GaBi (space group P63/mmc) by DFT (PBE) => V/N 27.0 A^3/atom